{"formula": "hexagonal TaSi₂", "xc": "BLYP", "remark": "doubtful: it includes the strain energy of another functional's geometry", "formation energy per atom [eV/atom]": -0.11, "experiment": "formation enthalpy = -28.5 kcal/mol (hexagonal, 298 K)"}
{"formula": "Pt₃Se₄Te₂", "sg": "P3m1", "xc": "vdW-DF-cx", "formation energy per atom [eV/atom]": -0.29}
{"formula": "SnPt₂Se₆", "case": "ultrathin sheet", "xc": "GGA-PBEsol", "formation energy per atom [eV/atom]": -0.38}
{"formula": "GeSSe", "sg": "P3m1", "case": "ultrathin sheet, 2 layers", "xc": "PBEsol0", "remark": "doubtful: the step to a band edge, which was taken from another method's bands, may not hold here", "ionization potential (IP) [eV]": 6.87}
{"formula": "ZnSiSb₂", "sg": "P3m1", "case": "(112̄0) slab, 4.3 Å film", "xc": "GGA-PBE", "EA [eV]": 4.29}
{"formula": "HfW₃Al₂C₂", "sg": "P3m1", "case": "Hf_W (q = 0) defect (site 3 of 3), 32-atom cell, from the pure elements", "xc": "LDA", "defect formation energy [eV]": -1.64}
{"formula": "Mg2Ge3O8", "sg": "C2/m", "case": "(100) surface, 9.7 Å film", "xc": "r²SCAN", "average nearest-neighbor distance [Å]": 1.883, "slab thickness d between the centres of the outermost atoms [Å]": 7.889, "shortest interatomic contact [Å]": 1.854}
{"formula": "InGa₂Sn₃", "sg": "I4̄m2", "xc": "GGA-PBEsol", "remark": "doubtful: it includes the strain energy of another functional's geometry", "formation energy referenced to the I4̄m2 phases of GaSn and InSn [meV/atom]": 14.34}
{"formula": "In3Se2S", "sg": "Cm", "xc": "PBE+D3(BJ)", "average electron effective mass [m0]": 0.09}
{"formula": "GaAl3N4", "sg": "P3m1", "case": "(11-20) surface, 7.9 Å film", "xc": "PBE+D3", "remark": "doubtful: it includes the strain energy of another functional's geometry", "surface energy σ [J m-2]": 2.39}
{"formula": "ordered Hf₀.₅Ti₀.₅N", "sg": "Pmmn", "case": "(001) slab, 10.5 Å film", "xc": "r²SCAN+D3(BJ)-ATM", "density of states N(E) averaged over approximately EF ± 0.2 eV [states/eV per atom]": 0.395}
{"formula": "ordered GeS₀.₅Te₀.₅", "sg": "Cm", "xc": "GGA-PBE", "a-axis lattice constant [Å]": 7.470, "cell parameter along the b axis [Å]": 4.030, "lattice constant c [Å]": 6.891, "ρ_calc [g/cm^3]": 5.155, "average nearest-neighbor distance [Å]": 2.601, "β (conventional cell) [°]": 108.7}
{"formula": "MgSn₃O₄", "sg": "Amm2", "xc": "PBEsol+D3", "remark": "without LO-TO splitting", "highest Γ-point phonon frequency [1/cm]": 561}
{"formula": "Hg₂AsI", "sg": "R3m", "case": "(112̄0) slab, 6.7 Å film", "xc": "LDA", "EA [eV]": 4.17}
{"formula": "As₂Se₃", "sg": "C2/m", "case": "ultrathin sheet, 3 layers", "xc": "rev-vdW-DF2", "EA [eV]": 4.56}
{"formula": "Ta₂NbC₃", "sg": "Immm", "case": "(001) slab, 14.3 Å film", "xc": "LDA", "density of states N(E) averaged over approximately EF ± 0.2 eV [states/eV per atom]": 0.434}
{"formula": "B₃NP₂", "sg": "Imm2", "case": "(100) slab, 6.0 Å film", "xc": "GGA-PBEsol", "ionization potential (IP) [eV]": 5.58}
{"formula": "Hf₂SiGeO₈", "sg": "Cmmm", "xc": "GGA-PBE", "transverse acoustic velocity vT in polycrystalline form [km s⁻¹]": 3.977, "θD^el [K]": 595.1}
{"formula": "rock-salt PbSe", "sg": "Fm3̄m", "case": "(001) slab, 12.4 Å film", "xc": "GGA-PBE", "surface energy σ [J m-2]": 0.15}
{"formula": "CaMnAsBi", "sg": "I4̄m2", "case": "under +3% of biaxial strain in the (001) plane (on the ordered crystal's own axes)", "xc": "r²SCAN+rVV10", "largest local magnetic moment (spin contribution) [μB]": 4.021}
{"formula": "PbSb2Te4", "sg": "R-3m", "case": "sheet, 2 layers", "xc": "r²SCAN+rVV10", "ionization potential (IP) [eV]": 4.85}
{"formula": "Al₂Ru", "sg": "Fm3̄m", "case": "(110) slab, 4.1 Å film", "xc": "GGA-PBEsol", "work function [eV]": 4.34}
{"formula": "SnSSe", "sg": "P3m1", "xc": "LDA", "average volume per atom [Å³ per atom]": 23.1}
{"formula": "ordered InP₀.₂₅As₀.₇₅", "sg": "R3m", "case": "Se_As defect (site 1 of 3), 1 in 12", "xc": "GGA-PBEsol", "remark": "doubtful", "ΔE_sub [eV]": -0.12}